Compound	Space group	Theory	Volume [Å³/atom]
ZrAgZn₂	Fm-3m	PET-OMat-S (machine-learned potential)	17.0
Ca₂Rh₃Zn	R-3m	HSE06 hybrid DFT	17.7